DFT results

We ran PBEsol+DMFT on Sr2MnWO6 (P21/c) (remark: not the ground state) and found that its largest paramagnetic-state d-shell local moment at long times is 4.783 μ_B and its maximum short-time (τ = 0) d-shell moment is 4.805 μ_B.
When cubic Ti$_2$CrCo (Fm$\bar{3}$m, #225) is calculated with PBEsol+DMFT, the largest paramagnetic-state d-shell local moment at long times is 0.678 μ_B, the maximum short-time (τ = 0) d-shell moment is 2.014 μ_B and the quasiparticle mass enhancement is 1.460.
We ran PBEsol+DMFT on a neutral vacancy on the copper sublattice in CuCoNiS4 (Imma, No. 74) (calculated in a cell of 28 atoms) and found that its largest paramagnetic-state d-shell local moment at long times is 0.064 μ_B and its maximum short-time (τ = 0) d-shell moment is 1.316 μ_B.
When the (11-20) surface of Co5Cu (P-6m2) (3.7 Å film) is calculated with PBEsol+DMFT, the largest paramagnetic-state d-shell local moment at long times is 1.612 μ_B, the maximum short-time (τ = 0) d-shell moment is 1.878 μ_B and the quasiparticle mass enhancement is 5.396.
We ran PBEsol+DMFT on cubic Mo$_3$Ir (Pm$\bar{3}$n, #223) and found that its largest paramagnetic-state d-shell local moment at long times is 0.132 μ_B, its maximum short-time (τ = 0) d-shell moment is 1.771 μ_B and its quasiparticle mass enhancement is 1.116.
We ran PBEsol+DMFT on tetragonal YFe$_4$As$_2$ (P4$_2$/mnm, #136) and found that its largest paramagnetic-state d-shell local moment at long times is 1.460 μ_B and its maximum short-time (τ = 0) d-shell moment is 2.221 μ_B.
When substitutional Be on the Co site in cubic Fe$_2$CoGe (F$\bar{4}$3m, #216) (on 1 of 8 sublattice sites) is calculated with PBEsol+DMFT, the largest paramagnetic-state d-shell local moment at long times is 2.488 μ_B and the maximum short-time (τ = 0) d-shell moment is 2.703 μ_B.
We ran PBEsol+DMFT on substitutional Ni on the Bi site in monoclinic Ba$_2$BiTaO$_6$ (on 1 of 4 sublattice sites) and found that its largest paramagnetic-state d-shell local moment at long times is 1.888 μ_B and its maximum short-time (τ = 0) d-shell moment is 1.918 μ_B.